Crystal & Symmetry & System & Theory & Remark & Result \\
\hline
amorphous SiO2 with 4.1 OH per nm² & - & (cyclopentadienyl)trimethoxohafnium adsorbed, 1.45 nm² cell & optB88-vdW//r2SCAN+rVV10 & not checked against measurements; one patch of a glass that a learned potential made; the slab has a lower form & E_ads of the molecule (negative = bound) -1.67 eV \\
homogeneous gas reaction MoCl5 + SiH2 → Mo(SiH2Cl)Cl4 (bond insertion) & - & - & ωB97X-D3(BJ) & - & Hirshfeld atomic charge q(Mo) in the product 0.50 e; Hirshfeld atomic charge q(Si) in the product 0.24 e \\
the gas-phase dissociation Ta(vinyl)Cl4⁻ → TaCl4 + C2H3⁻ & - & - & ωB97M-V//ωB97X-D3(BJ) & not checked against measurements & reaction energy for dissociation at 0 K 4.35 eV \\
dicobalt hexacarbonyl tert-butylacetylene adsorbed on Si(110), with one H on each top Si atom & - & coverage 0.60 per nm², intact & r2SCAN+rVV10 & - & net atoms-in-molecules (Bader) charge on the adsorbate -0.05 e; ΔE_vac on adsorption 0.15 eV \\
surface dissociation step SiH2I2* + * → SiHI2* + H* on Co/Si-terminated CoSi(100) & - & - & optB88-vdW//rev-vdW-DF2 & the same calculation in rev-vdW-DF2 missed its lab check; an adsorbate has partly split; it probably has a faster way to split; an earlier saddle may be higher & intrinsic activation energy of the surface step, from the adsorbed reactant 0.56 eV \\
B-Ta2O5 & - & point defect Gd(Ta), in the growth that favours it most, with chemical potentials relative to the elements of -9.02 eV for Gd and -8.07 eV for Ta & r2SCAN with HSE06 band edges & the guest's 4f shell is frozen; not checked against measurements & E_f(q = 0, E_F = E_VBM) 5.23 eV; E_f(q = -2, E_F = E_VBM) 7.33 eV; formation energy ΔE_f with the Fermi level at the center of the bandgap 2.59 eV \\
a-Si3N4 surface bearing 4.3 NH2 groups and 4.3 NH groups per nm² & - & reaction RuCpEt(CO)2 → Ru(C5H5)Et(CO)* + CO (RuCpEt(CO)2 = dicarbonyl(cyclopentadienyl)(ethyl)ruthenium), 1.16 nm² cell, gas at 10 Pa & transition-state theory on optB88-vdW//r2SCAN+rVV10 & r2SCAN+rVV10 missed its lab check on sticking probabilities; an approximate top, which may be no true saddle; its edge-sharing tetrahedra may be unusually reactive; one patch of a glass that a learned potential made; the slab has a lower form; with estimated vibrations & log10 of the net turnover frequency in s⁻¹ at 150 °C, neglecting competing reactions -15.1; log10 of the net turnover frequency in s⁻¹ at 250 °C, neglecting competing reactions -12.3; log10 of the net turnover frequency in s⁻¹ at 350 °C, neglecting competing reactions -10.4; log10 of the net turnover frequency in s⁻¹ at 450 °C, neglecting competing reactions -9.0 \\
WSi2 & I4/mmm & Au migration by the vacancy mechanism, on Si's site, paired with a vacancy of Si & PBEsol on r2SCAN geometries & not checked against measurements; may not be converged with the cell's size & E_b(solute–vacancy), with E_b > 0 for attraction -0.19 eV \\
gaseous IrOCl4 & - & name: tetrachlorooxoiridium & binary-encounter-Bethe (BEB) theory on Hartree-Fock orbitals with an ωB97M-V threshold & not checked against measurements; its ionization threshold is unsure; Hartree-Fock's electronic state may differ from DFT's & total electron-impact ionization cross section at 12 eV 0.328 Å²; total electron-impact ionization cross section at 15 eV 1.90 Å²; total electron-impact ionization cross section at 20 eV 5.64 Å²; total electron-impact ionization cross section at 30 eV 11.2 Å²; total electron-impact ionization cross section at 50 eV 16.1 Å²; total electron-impact ionization cross section at 70 eV 17.2 Å² \\
gaseous BCl2(O2CH) & - & name: dichloro(formato)borane & ωB97X-D3(BJ) & - & angle subtended at B by two O atoms 49 ° \\
Cl_O in amorphous In-Ga-Zn-O (In:Ga:Zn = 5:1:6) & - & at an O site originally bonded to Zn at 1.90 Å, Zn at 1.93 Å, In at 2.09 Å & HSE06 & a learned potential made the glass; not checked against measurements; one site in one model; includes a lasting rearrangement of the glass & incorporation energy of ½Cl2 into the O vacancy (initial charge 0, final charge +1, Fermi energy at the CBM, negative if exothermic) -2.14 eV; incorporation energy of ½Cl2 into the O vacancy (initial charge +2, final charge +1, Fermi energy at the CBM, negative if exothermic) -1.81 eV \\
SiC & #216 & substitutional O on the Si site at the (111) extrinsic stacking fault, charge 0 & r²SCAN & - & local magnetic moment on O in the site adjacent to the fault plane 0.00 μB; magnetic moment of O far from the fault 0.00 μB \\
gaseous VCl2 & - & name: vanadium dichloride & ωB97X-D3(BJ) & - & Hirshfeld partial charge on vanadium 0.46 e; Hirshfeld atomic charge of each Cl -0.23 e; spin population (Hirshfeld) of the vanadium atom 2.98; Hirshfeld spin population on each Cl atom 0.01 \\
gas-phase electron-impact dissociative ionization NiOBr + e⁻ → Br⁺ + NiO + 2e⁻ & - & - & r2SCAN-D4//ωB97X-D3(BJ) & not checked against measurements & minimum energy thermochemically required for the reaction at 0 K 15.03 eV \\
gaseous GaF3(NCMe) & - & name: (acetonitrile)trifluorogallium & ωB97M-V without VV10//ωB97X-D3(BJ) & not checked against measurements & mean electronic polarisability at zero frequency 8.08 Å³ \\
surface-fluorinated rutile-type SnO2(110) with an areal F density of 9.3 nm⁻² & - & reaction Sn* + 4 F* + 4 Al(CH3)3(g) → Sn vacancy + Sn(CH3)4(g) + 4 AlF(CH3)2(g) at a top Sn atom (originally bonded to 5 O and 1 F), 1.29 nm² cell & RPBE//r2SCAN+rVV10 & r2SCAN+rVV10 missed its lab check on which materials etch; sensitive to the slab's thickness; the last uptake includes an O atom's return to its site & energy change of the overall reaction per etched atom -2.41 eV \\